Computed values

Within LDA, the (11-20) surface plane of AgBaAs in P63/mmc, no. 194 (4.5 Å film) is found to have an ionization energy of 3.64 eV.